{"formula": "Ta₁₋ₓVₓ (x = 0.75)", "sg": "Im3̄m", "case": "random-alloy phase", "xc": "DFT-r2SCAN", "mixing enthalpy [meV/atom]": 45.0, "solid-solution interaction parameter W [eV per shared site]": 0.240, "density ρ [g/cm^3]": 9.53, "relative volume of mixing ΔV_mix/V_Vegard [%]": 1.2}
{"formula": "Mg2AsN3", "sg": "Cmc21", "case": "V on Mg's site", "xc": "DFT-HSE06", "(2+/1+) double donor level above the valence band [eV]": 0.95, "(2+/1+) double donor level below the conduction band [eV]": 3.15, "(1+/0) donor level above the valence band [eV]": 3.02, "(1+/0) donor level below the conduction band [eV]": 1.08}
{"formula": "orthorhombic CuO₃Y", "sg": "Pbcm", "case": "interchange of one Cu atom and one Y atom, charge: 0", "xc": "DFT-r2SCAN", "remark": "ends as another defect, in which an exchanged atom lies far from the site that it was given", "defect formation energy E_form of a closely spaced antisite pair [eV]": 3.01}
{"formula": "AlTiNbO6", "sg": "P42nm", "case": "(100) surface, ending in 3 O over AlTiNb, from the bulk band edges", "xc": "DFT-HSE06", "EA [eV]": 5.15}
{"formula": "tetragonal EuPd₂Sb₂", "sg": "P4/nmm", "case": "(001) face, outermost layer Pd, subsurface 2 Sb and, on the other side, outermost layer Eu, subsurface Sb", "xc": "DFT-r2SCAN", "average surface energy [J/m²]": 0.92, "half the trace of the mean surface stress tensor (tensile positive) [N/m]": -0.2}
{"formula": "rhombohedral B₆CaO₁₈Sr₆Zr", "sg": "R3̄", "case": "small electron polaron", "xc": "DFT-r2SCAN", "EST [eV]": 1.22, "depth of the level below the bottom of the conduction band [eV]": 2.52, "lattice deformation energy [eV]": 1.30}
{"formula": "ZrSiO4", "sg": "I41/amd", "case": "P migration by the interstitial mechanism, zircon-type, charge +5", "xc": "DFT-HSE06", "remark": "r2SCAN's barrier changed by -0.30 eV from the smaller supercell to the larger, so it may not be converged in the cell's size; In r2SCAN a form with the displaced host atom further from the guest, or the host further rearranged, lies up to 0.6 eV below the lowest compact form", "migration energy along [0 0 1] [eV]": 1.48}
{"formula": "Cu2SO4", "sg": "Fddd", "case": "(001) surface, ending in CuO2 over S", "xc": "r²SCAN+rVV10", "calculated surface band gap [eV]": 1.56}